| formula | space group | system | functional | remark | result |
|---|---|---|---|---|---|
| SiO₂(101) (α-cristobalite, 4.9 single silanols/nm²) | - | band of the antisymmetric deformation of CH3 bonded to C (mixed with the scissor of CH2 bonded to C and N; 2 modes per cell) at the reacting site before the step O-Hf(NEtMe)(OH)2* + H2O → O-Hf(OH)3* + HNEtMe (earlier: Hf(NEtMe)4 binds at O-H and loses NEtMe as HNEtMe, then H2O replaces the grafted group's NEtMe with OH, releasing HNEtMe (twice)), cell area 1.6 nm² | r²SCAN+rVV10 | not checked against measurements | IR intensity per cell from the dynamic dipole normal to the surface 1.1 km/mol |
| reaction Ir(hfac)(CO)2(g) + 3 CH3OH(g) → Ir(s) + 3/2 C2H2(g) + 7 CO(g) + 2 H2(g) + 6 HF(g) | - | hfac: hexafluoroacetylacetonate | optB88-vdW//rev-vdW-DF2 | this method missed its lab check, putting depositions too far uphill | electronic contribution to the reaction energy 8.01 eV; Gibbs free energy of reaction at 200 °C and 1 bar partial pressure of each gas -2.05 eV; Gibbs free energy of reaction at 300 °C and 1 bar partial pressure of each gas -3.88 eV; Gibbs free energy of reaction at 400 °C and 1 bar partial pressure of each gas -5.72 eV |
| excess Ag atom in non-crystalline ZrSiO₄ | - | q = -1, E_F = E_g/2 above the VBM, average of the lowest-energy sites of all cells | HSE06 on r²SCAN geometries | not checked against measurements; a learned potential made the glass | solution energy referenced to the isolated Ag atom 1.42 eV |
| interfacial O-vacancy–NH complex at the monoclinic HfO₂(001)/amorphous SiO₂ interface | - | at a depth of 0.2 Å in monoclinic HfO₂ from interface 1 | r²SCAN | one site in one model; the defect moves or rebonds away from this site; not checked against measurements | passivation reaction energy (negative if exothermic) exchanging atoms with N2 molecules and H2 molecules (Fermi level at mid-gap of monoclinic HfO2) -1.17 eV; passivation reaction energy (negative if exothermic) from NH3, releasing H2 (Fermi level at mid-gap of monoclinic HfO2) -0.18 eV |
| near-interfacial B_Ge defect with H incorporated in GeO₂-on-Ge(001) | - | distance from interface 1 into the Ge: 3.6 Å | HSE06 | one site in one model; this method missed its lab check | trap energy E_T − E_V for the 0/-1 transition, referenced to the Ge valence band 0.49 eV; trap energy E_T − E_V for the -1/-2 transition, referenced to the Ge valence band 0.64 eV |
| gas-phase ligand exchange Ni(CH2CHCH2)Cp + Ga(CH3)3 → Ni(CH3)Cp + Ga(CH2CHCH2)(CH3)2 | - | - | ωB97X-D3(BJ) | - | length of the new nickel–carbon bond in the first reaction product 1.95 Å; MBO of the newly formed Ni–C bond in product 1 1.05; Ni Hirshfeld charge (first product) 0.28 e; Ga-C distance (new bond, second product) 1.99 Å; BO_Mayer(Ga–C) of the new bond in product 2 1.19; Ga Hirshfeld charge (product 2) 0.48 e |
| AlSb | F-43m | Mn on Al's site, charge -1, 5 unpaired electrons | r²SCAN | - | on-site IFC of Mn (isotropic) 6.5 eV/Å² |
| InGaZnO₄ (R3m) doped with bromine to 7.7×10²⁰ atoms/cm³ (1.56% of the oxygen sites) | - | crystal with Ga and Zn in separate layers, periodic array of neutral dopants, site beside 1 Ga and 3 Zn, at the undoped r2SCAN lattice, site symmetry 3m | r²SCAN | not checked against measurements | interatomic distance from Br averaged over its first nearest neighbors (1NN) 2.475 Å; smallest first-neighbour distance around bromine 2.440 Å; maximum nearest-neighbor (NN) distance d_max of Br 2.581 Å; deviation of the bromine position from the ideal site 0.33 Å; mean nearest-neighbour distance at the substitution site in the pristine host 1.988 Å |
| (Ca, Sn)-codoped w-AlN with Ca on 25% and Sn on 25% of cation sites | - | zero external stress, random alloy modelled by one Al₂₄Ca₁₂Sn₁₂N₄₈ SQS, no domain walls | LDA | not checked against measurements; the gap is narrow, which makes responses unsure | piezoelectric stress coefficient e33 1.73 C m⁻²; piezoelectric stress coefficient e31 -0.66 C m⁻²; piezoelectric stress coefficient e15 -0.42 C m⁻²; e31,f -1.50 C m⁻² |
| Hf(CH3OH)(MeCp)2(NH2) adsorbed on Hf/N-terminated HfN(100) | - | - | r²SCAN+rVV10//rev-vdW-DF2 | the same calculation in rev-vdW-DF2 missed its lab check; some starts fell apart, so it may be short-lived | formation energy relative to Hf(s), CH₄(g), H₂O(g), NH₃(g) and H₂(g) 9.97 eV |
| wurtzite GaN | P63mc | Be on Ga's site next to P on N's site, charge +1, C1 symmetry, local vibrational mode: the 4th highest of 8, mostly of atoms other than the defect's Be, in a phonon gap | r²SCAN | - | fractional contribution to the kinetic energy of the mode from one nitrogen atom located 1.73 Å from the defect beryllium 0.45; kinetic energy distribution (KED) fraction for one phosphorus atom 2.14 Å from the defect's beryllium 0.34; KE(defect Be)/KE(mode) 0.07; fraction of the mode's kinetic energy on a nearby Ga atom 0.04; fractional contribution to the kinetic energy of the mode from one nitrogen atom located 1.68 Å from the defect beryllium 0.02 |
| H-terminated diamond(110) | - | neutral As atom on C's site, 1.07 nm² surface cell | r²SCAN+rVV10 | this method missed its lab check; a carrier lies partly on the slab's underside; includes a rearrangement of the surface; its electronic state is in doubt | E_seg from atomic layer 5 to the outermost atomic layer (negative if favourable) -4.04 eV |
| gas-phase conversion of GeCl₃F to GeCl₂F₂ via protonolysis by HF with release of HCl | - | - | PW6B95-D3(BJ)//ωB97X-D3(BJ) | - | H(products) − H(reactants) at 298 K 5.4 kJ/mol |
| non-crystalline Na₂Si₂O₅ | - | one Ar atom, at one cell's bottleneck, in a ring of 2 Na, 5 Si and 7 O atoms, centred 1.3 Å from the nearest atom of the undisturbed glass, closest contact Ar to O 2.60 Å | rev-vdW-DF2 on r²SCAN+rVV10 geometries | not checked against measurements; a learned potential made the glass; bonds of the glass change | permeation barrier (highest point on the lowest-barrier path through the glass, relative to the free gas) 1.66 eV; activation energy for diffusion, from the most stable site to the top of the easiest path through the glass 1.47 eV |
| Co | Fm-3m, no. 225 | Cu_Co-C_i pair, 108-site supercell, pair separation 3.95 Å, 1 common host neighbor, C coordinated by 6 Co | r²SCAN | - | magnetic moment on the Cu atom 0.04 μ_B; magnetic moment on the C atom 0.15 μ_B |
| Si(001)-2×1 with H termination | - | reaction CH3(g) + H* → CH4(g) (abstraction by a radical) at a surface Si atom, 2.36 nm² supercell | r²SCAN+rVV10 | - | change in outward dipole moment per cell from the initial surface to the transition state 0.08 e Å; net charge on the reacting Si atom from Hirshfeld population analysis of the transition state 0.06 e; net charge on the reacting H atom from Hirshfeld population analysis of the transition state -0.06 e; net charge on the reacting C atom from Hirshfeld population analysis of the transition state -0.10 e; reaction-induced change in the cell's outward surface dipole, with any gaseous byproduct removed, relative to the surface before the step -0.01 e Å |
| the transition state of the gas-phase insertion SiHCl3 + SiHCl → SiH2ClSiCl3 | - | singlet path | ωB97X-D3(BJ) | - | r(Si–H) for the bond being broken 1.64 Å; Mayer bond order of the breaking Si–H bond 0.50; interatomic distance of the nascent Si-Si bond 2.38 Å; MBO(Si–Si) for the bond being formed 0.76; bond-forming Si···H distance 1.78 Å; MBO of the forming Si–H bond 0.43 |
| Ga DB backed by three N atoms near the interface of SiO₂ with the polar faces of Al₀.₂₅Ga₀.₇₅N | - | 0.6 Å into the Al0.25Ga0.75N from interface 1, the metal face, (0001), of Al0.25Ga0.75N against SiO2, total charge 0, reaction: among the atoms of Ga-H + HCl, a step that breaks Ga-O, Ga-H and Cl-H and forms Al-Cl and H-H | r²SCAN+rVV10 | one path at one site in one model; an end point may not be fully relaxed; may include a change elsewhere in the stack; the path dips below its end; not checked against measurements | ΔE of the final state (reference: passivated site alone at q = 0 and free HCl) -0.86 eV |
| O₃ on Cl/Ru(0001) at an Cl precoverage of 5.9 atoms/nm² | - | surface cell area 1.02 nm² | rev-vdW-DF2 | an adsorbed state may be short-lived; it may split as it lands | nearest-neighbour O_ads–Ru_surf distance 1.96 Å; longest O-O bond length in the adsorbate 1.41 Å |
| reactant complex of the gas-phase abstraction Si(CH3)3(N(CH3)2) + O → Si(CH2)(CH3)2(N(CH3)2) + OH | - | triplet spin state | PBE0-D3(BJ)//ωB97X-D3(BJ) | not checked against measurements | enthalpy at 298 K with respect to the infinitely separated reactants -40.8 kJ/mol |
| gas-phase ion-pair formation e⁻ + InMe2(NC4H8) → InMe2⁻ + NC4H8⁺ (rearranged) + e⁻ | - | ligand: pyrrolidino | CCSD(T)//ωB97X-D3(BJ) | not checked against measurements | thermodynamic threshold (T = 0 K) 6.68 eV |
| AbbA CbbC-stacked GaSe-type In₂SeTe bilayer, upper layer Se-In-In-Te and lower layer Te-In-In-Se from the bottom | - | stacking listed bottom to top, anions in uppercase | LDA | not checked against measurements | absolute VBM position (referenced to the vacuum above) -5.302 eV; E_CBM − E_vac (top side) -4.550 eV |
| gas-phase abstraction Ru(dmbd)(CO)3 + O → Ru(CH3C(CH2)C(CH2)CH2)(CO)3 + OH | - | dmbd: 2,3-dimethylbutadiene | transition-state theory with Eckart tunneling on r²SCAN-D4//ωB97X-D3(BJ) | not checked against measurements; in ωB97M-V at 300 °C it's limited by collisions, so only an upper bound; overstated, as the saddle lies below the reactants; the pair may be trapped as a complex | decadic logarithm of the reaction rate constant in cm³ per molecule per second at 100 °C in the high-pressure limit -9.2; decadic logarithm of the reaction rate constant in cm³ per molecule per second at 200 °C in the high-pressure limit -9.2; decadic logarithm of the reaction rate constant in cm³ per molecule per second at 300 °C in the high-pressure limit -9.2; decadic logarithm of the reaction rate constant in cm³ per molecule per second at 400 °C in the high-pressure limit -9.1 |
| amorphous In-Zn-O with In:Zn = 1:2 | - | O atom (bonded to 1 In and 2 Zn; 3.73 Å from the defect) at an O vacancy holding one H (charge +1; as H on metal; the missing O was bonded to 5 Zn; nearest metals Zn at 1.9 Å, Zn at 2.0 Å, Zn at 2.1 Å, Zn at 2.4 Å and Zn at 2.5 Å) | LAK on r²SCAN geometries | such values missed their lab check; a learned potential made the glass | ¹⁷O NMR quadrupolar coupling parameter C_Q 3.98 MHz |
| gas-phase complex formed between NbCl₅ and CH₃C(O)OH before protolysis releases HCl and leaves Nb(CH₃C(O)O)Cl₄ | - | singlet state | PW6B95-D3(BJ)//ωB97X-D3(BJ) | not checked against measurements | enthalpy at 298 K with respect to the infinitely separated reactants -84.1 kJ/mol |
| rock-salt MgO with 1 B for Mg and 1 N for O in 16 formula units | - | lowest arrangement found, stress-free, space group Cm | r²SCAN+rVV10 | not checked against measurements | ECN of B 3; largest boron shift from the ideal position 1.01 Å; largest oxygen shift from the ideal position 0.30 Å; largest nitrogen shift from the ideal position 0.22 Å |
| h-BN | - | complex of C on the N site and Mg on the B site, at the measured lattice, charge +1, spin 1/2, about Cs symmetry, nucleus: B with 3 N at 1.44 to 1.45 Å, 1.44 Å from the atom with the most spin, mean of 2 alike | r²SCAN on HSE06 geometries | in a test radical the isotropic part was over 25% off the all-electron value | isotropic component of the boron-11 hyperfine interaction -11.2 MHz; ¹¹B anisotropic hyperfine constant b (A∥ = a + 2b) 3.39 MHz |
| 4H-SiC | P6₃mc, no. 186 | Cu on the Si site, polytype: 4H, site: Si (hexagonal), charge: -2, unpaired electrons: 1, defect conc.: 1E20/cm³, free-carrier scattering: not included | r²SCAN + T-matrix and Boltzmann transport | this method missed its lab check on dopants that give free carriers; the defect's scattering is probably a little low; leaves out scattering by the defect's spin or reorientation; rough, as its electronic state depends on the k-points; sensitive to a small gap between the defect's levels | mode-averaged phonon-defect scattering rate at ν = 2 THz 0.96 ns⁻¹; mode-averaged phonon-defect scattering rate at ν = 3 THz 6.8 ns⁻¹; mode-averaged phonon-defect scattering rate at ν = 4 THz 77 ns⁻¹; mode-averaged phonon-defect scattering rate at ν = 6 THz 230 ns⁻¹; mode-averaged phonon-defect scattering rate at ν = 8 THz 140 ns⁻¹; mode-averaged phonon-defect scattering rate at ν = 12 THz 110 ns⁻¹ |
| non-crystalline GeO₂ | - | reaction Ge-O + NH3 → Ge-NH2 + H-O of one molecule with one Ge-O bond, average of 3 typical bonds | PBE0-D3(BJ) on r²SCAN+rVV10 geometries | barely checked against measurements; a learned potential made the glass; probably about 0.2 eV too low, to judge by coupled cluster on molecules; at some sites the attacked bond doesn't fully break; a higher saddle may lie on the way; includes the molecule's move from another atom, where it may react more easily; at some sites a higher saddle may lie on the way | barrier height from the molecule's lowest-energy configuration adjacent to the bond 2.04 eV |
| GaAlSb2 | P-4m2 | Zn on Ga's site, an ordered alloy | DD-RSH-CAM | - | nearest-neighbor Zn-Sb distance (charge state -1) 2.64 Å; Δr(Zn) from the lattice site, q = -1 0.01 Å |
| bare monoclinic HfO2(-111) | - | surface Hf atom (bonded to 6 O and H; 1.4 Å below the adsorbate-free surface's top heavy atom) beside intact adsorbed SiH3(NiPr2), coverage 0.76 per nm² | HSE06 ΔSCF on r²SCAN+rVV10 geometries | its lab check passed, but had no case like this; at best metastable, as a reacted form is lower; less sure for a transition metal in a compound | E_B(Hf 4f7/2) − E_B(substrate Hf 4f7/2) 0.01 eV |
| amorphous Ga-Zn-O with Ga:Zn = 1:1 | - | Ga atom (bonded to 4 O; 3.34 Å from the defect) at an O vacancy holding one H (charge +1; as H on metal; the missing O was bonded to 2 Ga and 1 Zn; nearest metals Ga at 1.8 Å, Ga at 1.9 Å, Zn at 2.6 Å, Zn at 2.9 Å and Ga at 3.3 Å) | r²SCAN | such values missed their lab check; a learned potential made the glass | quadrupole interaction constant C_Q of the ⁷¹Ga nucleus 30.7 MHz; asymmetry parameter η of the electric field gradient tensor 0.52 |